With r2SCAN, we obtain for P replacing Ni at the (101) twin boundary in NiSi with the MnP structure (1.01 nm² per solute atom) (remark: not checked against measurements; the solute relaxes over 1 Å off that site) a ΔE_seg for the lowest-energy segregation site, bulk NiSi substitutional reference (negative = attractive) of -1.97 eV.